Computed values

compound	system	method	remark	result
amorphous InGaZnO4 of low density (5.53 g/cm³)	In atom (with a share of the trapped electrons; neighbours O at 2.08, 2.27 and 2.52 Å; nearest metal Ga at 2.68 Å; 3.38 Å from the defect) at an O vacancy holding one H (charge -1; as H on metal; the missing O was bonded to 2 In, 1 Ga and 1 Zn; nearest metals Zn at 1.9 Å, Ga at 2.0 Å, In at 2.6 Å, In at 2.8 Å and Ga at 3.2 Å)	LAK ΔSCF on r2SCAN geometries	not checked against measurements; a learned potential made the glass; metals trap two of the electrons, and in HSE06 such forms are almost never as stable as charge +1; without the cell's charged background, about 0.2 eV higher per unit of positive charge	indium 3d core-level binding energy minus its mean value in the film without defects -0.32 eV
cubic indium(III) oxide	O interstitial (O(i)), charge +2, atom: In with 5 O at 2.06 to 2.20 Å, 4.3 Å from the defect	PBEsol ΔSCF on r2SCAN geometries	such values missed their lab check, which had only other elements	ΔE_B(In 3d) relative to the same site in the perfect lattice 0.89 eV; In 3d core-level shift with respect to the site-averaged pristine bulk value 0.90 eV
non-crystalline Al2O3 layer over a non-crystalline In3GaZn2O8 underlayer	In atom (bonded to 6 O at 2.07 to 2.46 Å; 3.1 Å from the defect's centre; 1.4 Å into the amorphous In3GaZn2O8 from the interface) at interstitial H (charge +1; 1.2 Å into the amorphous Al2O3 from the interface) in a stack	r2SCAN ΔSCF on HSE06 geometries	atoms' shifts narrowly missed their lab check; one small model of the interface; includes a wider rearrangement of the stack	In 3d BE shift vs. the same atom without the defect 0.39 eV
amorphous indium gallium zinc oxide with an atomic ratio of In:Ga:Zn = 2:1:1	In atom (neighbours O at 2.06, 2.11, 2.12 and 2.24 Å; H at 1.81 Å; nearest metal Ga at 3.04 Å; 1.81 Å from the defect) at an O vacancy holding two H (charge +2; as one H on metal and a hydroxyl; the missing O was bonded to 3 In; nearest metals In at 1.9 Å, In at 2.1 Å, In at 2.3 Å, In at 3.1 Å and Ga at 3.3 Å)	HSE06 ΔSCF on r2SCAN geometries	not checked against measurements; a learned potential made the glass; without the cell's charged background, about 0.2 eV higher per unit of positive charge	indium 3d core-level binding energy minus its mean value in the film without defects 0.35 eV